[vdW-DF3-opt2] SiCl4 (No. 217): elastic stiffness constant C11 = 5.02 GPa, elastic stiffness constant C12 = 6.19 GPa, elastic stiffness constant C44 = 6.58 GPa
[MS-B86bl] MgLa2FeO6 (No. 12), at 6 GPa: net magnetization = 0.20 μB/atom
[GW (G0W0 from r2SCAN)] LaAlWO6 (P312): theoretical band gap = 4.94 eV
[TPSS] Ni (No. 225), +1.5% uniaxial strain along [111], other dimensions held: density of states within about 0.2 eV of the Fermi energy = 1.546 states/eV per atom, average Fermi velocity = 2.916 10⁵ m/s, degree of spin polarisation around EF = -78.97 %, largest local magnetic moment (spin contribution) = 0.664 μB, total energy per atom referenced to zero strain = 2.515 meV per atom, stress along the uniaxial loading direction (positive for tension) = 5.953 GPa; vs measured: unstrained Ni (fcc, Fm-3m): ordered moment 0.6 μB (for Ni, 0 K, neutron diffraction)
[LDA] Hf3Zr3PtPd (No. 146): theoretical band gap = 0.00 eV
[rVV10] TiZr3SSe7 (No. 156), +2.4% biaxial strain in the (0001) plane: total energy per atom referenced to zero strain = 10.52 meV per atom, average in-plane stress (σxx + σyy)/2 (tensile > 0) = 2.763 GPa
[PBEsol] Sr3Ga (No. 123): volume = 39.3 A^3/atom
[r2SCAN+rVV10] Zr2SnS6 (No. 164): enthalpy of formation = -1.44 eV atom⁻¹
[HISS] Ni7Ge (No. 187), +2.4% biaxial strain in the (0001) plane (remark: doubtful: the cell isn't fully relaxed): theoretical band gap = 0.00 eV
[DD-RSH-CAM] C11H24Cl6Al2Te2 (P-1): theoretical band gap = 7.06 eV
[SCAN+rVV10] Sr2TaO4 (No. 139): volume = 14.4 A^3/atom
[PBEsol] Nb2AgO6 (No. 2) (remark: doubtful): enthalpy of formation = -2.15 eV atom⁻¹